Computed values

monoclinic Ag3MnF7 (space group Cm, no. 8) | r2SCAN+U shifted to the HSE06 gap | refractive index at 589 nm (along b): 0.35 | refractive index at 589 nm (nearly perpendicular to the bc plane): 1.54 | refractive index at 589 nm (at 5° from c): 1.94
cubic Ti3SnB (space group Pm-3m, no. 221) | DFT (r2SCAN) | electrons per atom (filled shells, B 2p): 2.7 | band centre from the Fermi level (filled shells, B 2p): -2.83 eV
cubic Li15Si4 (space group I-43d, no. 220) | DFT (r2SCAN) | nearest neighbours (Li–Si): 2.62 Å | nearest neighbours (Li–Li): 2.66 Å
cubic Cs2SrPuO6 (space group Fm-3m, no. 225) | DFT (r2SCAN) | bulk over shear modulus: 1.95 | longitudinal sound speed: 4.22 km/s | transverse sound speed: 2.33 km/s | mean sound speed: 2.60 km/s | Debye temperature: 293 K | minimum lattice thermal conductivity: 0.71 W/(m K)